{"compound": "4H-CSi", "system": "O_i–Be_Si center, 4H polytype, charge 0, Cs symmetry, atom: the defect's Be, with 1 O and 2 C as neighbours", "method": "r2SCAN meta-GGA", "largest eigenvalue of the on-site force-constant matrix (all other atoms held fixed) [eV/Å²]": 28.1, "middle eigenvalue of the on-site force-constant matrix with all other atoms held fixed [eV/Å²]": 20.5, "self-force constant along the softest principal axis with the rest of the lattice frozen [eV/Å²]": 5.76}
{"compound": "HfZrO4", "space_group": "Pc", "system": "F on O's site next to Si on Hf's site, polar orthorhombic phase, Hf and Zr in alternate (001) planes, charge -1, at a 4-fold site of O, C1 symmetry, atom: the defect's F, with 1 Hf, 2 Zr and 3 O as neighbours", "method": "r2SCAN meta-GGA", "largest eigenvalue of the on-site force-constant matrix (all other atoms held fixed) [eV/Å²]": 17.3, "middle eigenvalue of the on-site force-constant matrix with all other atoms held fixed [eV/Å²]": 7.62, "self-force constant along the softest principal axis with the rest of the lattice frozen [eV/Å²]": 3.71}
{"compound": "monoclinic O2Zr", "space_group": "P21/c, No. 14", "system": "Sr_Zr–C_O center, charge +2, at a 3-fold site of O, C1 symmetry, atom: the defect's C, with 2 O and 2 Zr as neighbours", "method": "r2SCAN meta-GGA", "remark": "the structure may be metastable in r2SCAN", "largest eigenvalue of the on-site force-constant matrix (all other atoms held fixed) [eV/Å²]": 53.0, "middle eigenvalue of the on-site force-constant matrix with all other atoms held fixed [eV/Å²]": 44.2, "self-force constant along the softest principal axis with the rest of the lattice frozen [eV/Å²]": 12.9}
{"compound": "AlN", "system": "H_i–Hf_Al center, charge 0, Cs symmetry, atom: the defect's H, with 2 Al, 1 Hf and 1 N as neighbours", "method": "r2SCAN meta-GGA", "largest eigenvalue of the on-site force-constant matrix (all other atoms held fixed) [eV/Å²]": 13.0, "middle eigenvalue of the on-site force-constant matrix with all other atoms held fixed [eV/Å²]": 7.91, "self-force constant along the softest principal axis with the rest of the lattice frozen [eV/Å²]": 5.89, "H − D isotopic difference in harmonic zero-point vibrational energy (ZPVE) [meV]": 83}
{"compound": "InP", "system": "P_In–P_In center, charge +2, Cs symmetry, atom: the defect's P with the shorter distance to its nearest P, with 4 P as neighbours", "method": "r2SCAN meta-GGA", "remark": "the defect has a further local mode, which wasn't calculated; further local modes may be missing; may depend on the cell's size and k-points", "largest eigenvalue of the on-site force-constant matrix (all other atoms held fixed) [eV/Å²]": 11.8, "middle eigenvalue of the on-site force-constant matrix with all other atoms held fixed [eV/Å²]": 10.8, "self-force constant along the softest principal axis with the rest of the lattice frozen [eV/Å²]": 10.8}
{"compound": "GaN", "system": "Si_Ga–Mn_Ga center, charge +1, Cs symmetry, atom: the defect's Si, with 4 N as neighbours", "method": "r2SCAN meta-GGA", "largest eigenvalue of the on-site force-constant matrix (all other atoms held fixed) [eV/Å²]": 31.0, "middle eigenvalue of the on-site force-constant matrix with all other atoms held fixed [eV/Å²]": 30.2, "self-force constant along the softest principal axis with the rest of the lattice frozen [eV/Å²]": 29.0}
{"compound": "2H-Se2W", "space_group": "P63/mmc, No. 194", "system": "H_i–Cl_Se center, 2H polytype, at the measured lattice, charge -1, Cs symmetry, atom: the defect's H, with 2 W and 1 Cl as neighbours", "method": "r2SCAN meta-GGA", "largest eigenvalue of the on-site force-constant matrix (all other atoms held fixed) [eV/Å²]": 7.09, "middle eigenvalue of the on-site force-constant matrix with all other atoms held fixed [eV/Å²]": 6.04, "self-force constant along the softest principal axis with the rest of the lattice frozen [eV/Å²]": 2.47, "H − D isotopic difference in harmonic zero-point vibrational energy (ZPVE) [meV]": 63}
{"compound": "2H-MoS2", "space_group": "P63/mmc", "system": "vacancy of Mo next to interstitial H, 2H polytype, at the measured lattice, charge -3, Cs symmetry, atom: the defect's H, with 1 S as neighbours", "method": "r2SCAN meta-GGA", "remark": "the structure may be metastable in r2SCAN", "largest eigenvalue of the on-site force-constant matrix (all other atoms held fixed) [eV/Å²]": 23.6, "middle eigenvalue of the on-site force-constant matrix with all other atoms held fixed [eV/Å²]": 1.68, "self-force constant along the softest principal axis with the rest of the lattice frozen [eV/Å²]": 1.58, "H − D isotopic difference in harmonic zero-point vibrational energy (ZPVE) [meV]": 69}
{"compound": "sapphire (Al2O3)", "system": "N_O–Mg_Al center, charge +2, C1 symmetry, atom: the defect's N, with 2 O, 2 Al and 1 Mg as neighbours", "method": "r2SCAN meta-GGA", "largest eigenvalue of the on-site force-constant matrix (all other atoms held fixed) [eV/Å²]": 29.7, "middle eigenvalue of the on-site force-constant matrix with all other atoms held fixed [eV/Å²]": 21.9, "self-force constant along the softest principal axis with the rest of the lattice frozen [eV/Å²]": 16.2}
{"compound": "AlAs", "system": "V_Al–O_As center, charge 0, C3v symmetry, atom: the defect's O, with 3 Al as neighbours", "method": "r2SCAN meta-GGA", "remark": "the ground state's spin is unsure", "largest eigenvalue of the on-site force-constant matrix (all other atoms held fixed) [eV/Å²]": 10.8, "middle eigenvalue of the on-site force-constant matrix with all other atoms held fixed [eV/Å²]": 10.8, "self-force constant along the softest principal axis with the rest of the lattice frozen [eV/Å²]": 5.89}
{"compound": "c-BN", "system": "O_N–C_B center, charge 0, C3v symmetry, atom: the defect's C, with 3 N as neighbours", "method": "r2SCAN meta-GGA", "largest eigenvalue of the on-site force-constant matrix (all other atoms held fixed) [eV/Å²]": 46.0, "middle eigenvalue of the on-site force-constant matrix with all other atoms held fixed [eV/Å²]": 45.7, "self-force constant along the softest principal axis with the rest of the lattice frozen [eV/Å²]": 11.4}
{"compound": "wurtzite ZnO", "space_group": "P63mc", "system": "F on O's site next to Na on Zn's site, charge 0, Cs symmetry, atom: the defect's Na, with 3 O and 1 F as neighbours", "method": "r2SCAN meta-GGA", "largest eigenvalue of the on-site force-constant matrix (all other atoms held fixed) [eV/Å²]": 7.18, "middle eigenvalue of the on-site force-constant matrix with all other atoms held fixed [eV/Å²]": 6.43, "self-force constant along the softest principal axis with the rest of the lattice frozen [eV/Å²]": 5.61}